A surface O atom (bonded to H and Si, and to Hf of the adsorbate; donating an H bond to O; level with the adsorbate-free surface's top heavy atom) beside the adsorbed product of the step O-H* + HfCl4 → O-HfCl3* + HCl on α-cristobalite SiO2(101) with 4.9 single silanols per nm² (coverage 0.61 per nm²) was studied in r²SCAN ΔSCF on r²SCAN+rVV10 geometries (remark: its lab check passed, but had no case like this; the product may have lower forms), where its core-level O 1s binding energy (from the vacuum level of the adsorbate-free surface, calibrated to one measured line) equals 539.32 eV, its core-level O 1s binding-energy shift (relative to the substrate's own line) equals 1.35 eV, its initial-state part of the O 1s shift (relative to the substrate's own line) equals 1.25 eV and its final-state (screening) part of the O 1s shift (relative to the substrate's own line) equals 0.10 eV. A surface O atom (bonded to 3 Al; accepting an H bond from O; 2.9 Å below the adsorbate-free surface's top heavy atom) beside intact adsorbed SiCl4 on amorphous Al2O3 with a surface OH density of 7.2 nm⁻² (adsorption density 0.90 nm⁻²) was studied in HSE06 ΔSCF on r²SCAN+rVV10 geometries (remark: its lab check passed, but had no case like this; one small patch, and a learned potential made the glass; the surface is metastable, as it has a lower form; a bond of the surface opens), where its core-level O 1s binding energy (from the vacuum level of the adsorbate-free surface, calibrated to one measured line) equals 535.89 eV and its core-level O 1s binding-energy shift (relative to the substrate's own line) equals -0.10 eV. A surface O atom (bonded to 3 Hf, and to Si of the adsorbate; 1.0 Å below the adsorbate-free surface's top heavy atom) beside intact adsorbed Si2Cl6 on hydroxylated monoclinic HfO2(-111) surface (2.3 terminal OH/nm², 2.3 bridging OH/nm²) (adsorption density 0.76 nm⁻²) was studied in r²SCAN ΔSCF on r²SCAN+rVV10 geometries (remark: its lab check passed, but had no case like this; partly dissociated, with a bond stretched by over 18%; at best metastable, as a reacted form is lower), where its core-level O 1s binding energy (from the vacuum level of the adsorbate-free surface, calibrated to one measured line) equals 536.04 eV, its core-level O 1s binding-energy shift (relative to the substrate's own line) equals 0.83 eV, its initial-state part of the O 1s shift (relative to the substrate's own line) equals 0.50 eV and its final-state (screening) part of the O 1s shift (relative to the substrate's own line) equals 0.33 eV.